stepped Rh(211) with one Rh atom at a depth of 4.5 Å replaced by Ge by BEEF-vdW on rescaled rev-vdW-DF2 geometries (remark: the same calculation in rev-vdW-DF2 missed its lab check on pure metals) => E<sub>sub</sub> (Ge replacing Rh, solid Ge and Rh as references) -0.61 eV
B substituting for one Si atom at a depth of 1.4 Å in Si-terminated NiSi<sub>2</sub>(111) by rev-vdW-DF2 (remark: this method missed its lab check on pure metals) => substitution energy of B for Si (B referenced to gas-phase BH<sub>3</sub> minus 3/2 H<sub>2</sub>, Si to solid Si) 0.46 eV, E<sub>seg</sub> (vs. equivalent site 4.6 Å deep, negative when this site is preferred) 0.03 eV
F in place of one Ti atom 5.1 Å below the Si/Ti-terminated Ti5Si3(0001) surface, F relaxes off the site by RPBE on rescaled rev-vdW-DF2 geometries (remark: the same calculation in rev-vdW-DF2 missed its lab check on pure metals) => formation energy of substitutional F on the Ti site relative to HF(g) − 1/2 H<sub>2</sub>(g) and Ti(s) 1.96 eV
Si in place of one N atom 4.8 Å below the N-terminated ε-TaN(10-11) surface by BEEF-vdW on rescaled rev-vdW-DF2 geometries (remark: the same calculation in rev-vdW-DF2 missed its lab check on pure metals) => substitution energy (Si taken from solid Si, N returned to gaseous NH3 minus 3/2 H2) 5.31 eV
one O atom filling a single Ni vacancy 3.3 Å beneath the Ni/Si-terminated (010) facet of NiSi, axis convention b < a < c, O relaxes away from the substitutional site by RPBE on rescaled rev-vdW-DF2 geometries (remark: the same calculation in rev-vdW-DF2 missed its lab check on pure metals) => substitutional formation energy (O from H<sub>2</sub>O(g) − H<sub>2</sub>(g), Ni to ferromagnetic solid Ni) 2.51 eV, E<sub>seg</sub> (vs. equivalent site 5.0 Å deep, negative when this site is preferred) -0.18 eV
Al in place of one Ru atom 2.3 Å below the Ru(10-11) surface by rev-vdW-DF2 (remark: this method missed its lab check on pure metals) => E<sub>sub</sub> (Al replacing Ru, solid Al and Ru as references) -0.58 eV, E<sub>seg</sub> (vs. equivalent site 4.4 Å deep, negative when this site is preferred) 0.05 eV
Mg in place of one Al atom in the top plane of the Al/Rh-terminated RhAl(110) surface by BEEF-vdW on rescaled rev-vdW-DF2 geometries (remark: the same calculation in rev-vdW-DF2 missed its lab check on pure metals) => E<sub>sub</sub> (Mg replacing Al, solid Mg and Al as references) 0.43 eV, E<sub>seg</sub> (vs. equivalent site 4.3 Å deep, negative when this site is preferred) -0.31 eV
Ge substituting for one Ru atom in the top layer of the Al/Ru-terminated RuAl(110) surface by RPBE on rescaled rev-vdW-DF2 geometries (remark: the same calculation in rev-vdW-DF2 missed its lab check on pure metals) => E<sub>sub</sub> (Ge replacing Ru, solid Ge and Ru as references) -0.68 eV, E<sub>seg</sub> (vs. equivalent site 4.2 Å deep, negative when this site is preferred) -1.72 eV
Ti substituting for one W atom at a depth of 1.5 Å in W(100) by r2SCAN+rVV10 on rescaled rev-vdW-DF2 geometries (remark: the same calculation in rev-vdW-DF2 missed its lab check on pure metals) => E<sub>sub</sub> (Ti replacing W, solid Ti and W as references) -0.45 eV, E<sub>seg</sub> (vs. equivalent site 4.6 Å deep, negative when this site is preferred) 0.00 eV
substitutional Si at a top-layer Al site of the Al-terminated Al<sub>3</sub>Ta(110) surface by rev-vdW-DF2 (remark: this method missed its lab check on pure metals) => E<sub>sub</sub> (Si replacing Al, solid Si and Al as references) 0.05 eV, E<sub>seg</sub> (vs. equivalent site 5.3 Å deep, negative when this site is preferred) -0.18 eV
Sb on Ni's site in amorphous Zr61Ni39, mean over sites by r²SCAN (remark: not checked against measurements; a learned potential made the glass; only 2 sites gave a value) => substitution energy relative to bulk Sb and bulk Ni -0.60 eV
F replacing one Si atom at a depth of 3.1 Å in Ni-terminated δ-Ni<sub>2</sub>Si(100), b < a < c setting by rev-vdW-DF2 (remark: this method missed its lab check on pure metals; the clean slab may be magnetic) => formation energy of substitutional F on the Si site relative to HF(g) − 1/2 H<sub>2</sub>(g) and Si(s) 4.11 eV